DFT results

## vacuum-separated HfO2 (111) slab containing 6 cation layers and constructed from the monoclinic structure (space group P21/c), bare, doped with 2 Gd for Hf and 1 O vacancy per 49 Å² cell, dopants in the second cation layer
r2SCAN on r2SCAN+rVV10 geometries results
remark: the same calculation in r2SCAN+rVV10 missed its lab check
segregation energy relative to the film center (negative if favorable): -0.610 eV per Gd

## aluminium nitride, Zr_Al, charge 0, spin 1/2, about Cs symmetry
DD-PBE0 on HSE06 geometries results
total aluminum spin population: 0.17 electrons
total nitrogen spin population: 0.23 electrons
total zirconium spin population: 0.60 electrons

## dissociation of adsorbed SiClF into adsorbed SiCl and adsorbed F on the Si-terminated (021) surface of ZrSi2 (c < a < b setting)
harmonic transition-state theory on RPBE//rev-vdW-DF2 results
log10(kf/s⁻¹) at 200 °C: 5.6
log10(kf/s⁻¹) at 300 °C: 6.9
log10(kf/s⁻¹) at 400 °C: 7.7
log10 of the reverse rate coefficient in s⁻¹ per surface site at 300 °C, for unit coverages of the reacting species: 4.4

## galena (PbS) (Fm-3m), interstitial N
DD-RSH-CAM results
remark: a lower state may be missing; spin-orbit coupling matters here, and is left out; a less sure level; this method missed its lab check
(0/-) acceptor level above the valence band: 0.06 eV
(0/-) acceptor level below the conduction band: 0.52 eV

## Si(100)-(2×1), with one OH and one H on each dimer, and every OH on the same side of the row, N atom (in a molecule with no bond to the surface; bonded to H, N and C) of intact adsorbed benzotriazole, coverage 0.85 per nm²
r2SCAN+rVV10 results
remark: the surface is metastable, as it has a lower form
N–H bond length: 1.01 Å
bonded N–N distance: 1.34 Å
N–C bond length: 1.36 Å
height above the topmost non-hydrogen atom of the adsorbate-free surface: 1.9 Å

## sinoite (disilicon dinitride oxide), Sc_Si, charge +1, spin 1, about C1 symmetry, nucleus: Si with 1 O at 1.61 Å and 3 N at 1.70 to 1.73 Å, 3.36 Å from the atom with the most spin
HSE06 results
remark: the isotropic part lacks core polarization
isotropic hyperfine interaction with the ²⁹Si nucleus: 13.7 MHz
anisotropic HF interaction constant b for ²⁹Si (defined by A∥ = a + 2b): 0.25 MHz

## amorphous In-Ga oxide (In:Ga = 1:2), nearest metal to an H on metal at interstitial H (charge -1)
r2SCAN ΔSCF results
remark: not checked against measurements; a learned potential made the glass; without the cell's charged background, about 0.2 eV higher per unit of positive charge; some sites include a lasting rearrangement of the glass; most sites probably have a lower form
average Ga 2p binding energy shift for 22 sites occupied by Ga, with respect to the Ga average in the defect-free film: -0.29 eV
minimum Ga 2p core-level binding-energy shift over 22 Ga sites (relative to the Ga mean in the defect-free film): -0.59 eV
maximum ΔEB(Ga 2p) over 22 Ga-occupied sites, referenced to the mean for Ga in the defect-free film: 0.12 eV
relative Ga 2p binding energy (Ga mean in the defect-free film set to zero), mean across the 8 sites with 3 O + 1 H coordination: -0.33 eV
relative Ga 2p binding energy (Ga mean in the defect-free film set to zero), mean across the 12 sites with 4 O + 1 H coordination: -0.28 eV
average In 3d binding energy shift for 10 sites occupied by In, with respect to the In average in the defect-free film: -0.10 eV

## atomic N adsorbed on zinc-blende ZnS(110), with one H2S for each top Zn, a third of them split into SH and H, coverage 0.82 per nm²
r2SCAN+rVV10 results
remark: not checked against measurements; the surface is metastable, as it has a lower form; at best metastable, as a reacted form is lower in r2SCAN+rVV10
adsorption energy E_ads (negative = exothermic): -2.11 eV
adsorption energy referenced to half a gas-phase N2 molecule: 2.69 eV

## indium gallium oxide (amorphous, 2 In per 1 Ga), O atom (bonded to 3 In and 1 Ga at 1.89 to 2.65 Å), defect-free, quenched sample 8
HSE06 on r2SCAN geometries results
remark: such values missed their lab check; a learned potential made the glass
¹⁷O quadrupole coupling C_Q (eQV_zz/h): 4.80 MHz

## o-hafnium(IV) oxide (No. 29), W_Hf, net spin 1 μB at charge +1 and 2 μB at charge 0
r²SCAN results
remark: from an extrapolated curve; such barriers missed their lab check, and real ones can be far lower
classical barrier for hole capture at charge state 0 (configuration-coordinate diagram): 1.09 eV

## reaction Ru(CH2CHCHCH2)(PhEt)* → Ru(CH2CHCHCH)(PhEt)* + H* on Ru(10-15) precovered with 11.8 H per nm², 1.69 nm² cell, PhEt: ethylbenzene
rev-vdW-DF2 results
remark: this method missed its lab check on clean surfaces' barriers; the barrier may be too low, as DFT didn't follow the whole path; it binds differently on the clean surface
coverage-induced shift of the transition-state energy from its clean-surface value, both relative to the gas phase: 1.44 eV

## Si(OSiH3)2(OH)-OH + H3PO4 + H3O⁺ in water, first intermediate of Si-O bond cleavage (cluster model of SiO2), 3 further explicit waters, etchant at 1 mol/L, its parts already together, associative path; at this point: adduct
ωB97M-V/SMD//B3LYP-D4 results
Wiberg bond order (WBO) of the silicon–oxygen bond to the leaving group: 0.69
IAO charge on the central Si atom: 1.89 e
leaving-oxygen IAO charge: -0.85 e

## C-substituted o-ZrO2 (Pca2₁, polar) with C on 1.56% of anion sites and compensating vacancies on 1.56% of O sites, stress-free, Zr32CO62 cell, uniform polarization reversal with the polar and spacer layers swapping roles
HSE06 on r2SCAN+rVV10 geometries results
theoretical band-gap energy (at the transition state): 3.68 eV

## rock salt AlN with B on 4.17% of the cation sites and Gd on 4.17% of the cation sites, stress-free, one quasi-random Al44B2Gd2N48 cell
r2SCAN+rVV10 results
remark: not checked against measurements
a-axis lattice constant: 4.101 Å

## beta-carborundum, Mn_Si, 3C polytype, charge 0, spin 3/2, about Cs symmetry, nucleus: Si with 4 C at 1.88 to 1.89 Å, 3.09 Å from the atom with the most spin, mean of 2 alike, the higher in isotropic coupling's size of 2 such
r2SCAN on HSE06 geometries results
local spin population from Voronoi analysis: 0.014 electrons

## O-site vacancy in 1:1 In:Zn amorphous oxide (cation atomic ratio), 162-atom sample no. 3
r2SCAN + transition-state theory results
remark: a learned potential made the glass; not checked against measurements; corrected for the glass's own relaxation
log₁₀ Dq (cm² s⁻¹), q = +2, at 100 °C: -15.5
log₁₀ Dq (cm² s⁻¹), q = +2, at 200 °C: -12.7
log₁₀ Dq (cm² s⁻¹), q = +2, at 300 °C: -10.8